Task: estimate the PET-OMat-S (machine-learned potential) result for ordered ScSe₀.₅S₀.₅ (No. 166) (remark: without LO-TO splitting).
Answer: highest-frequency Γ mode without LO–TO splitting 337 1/cm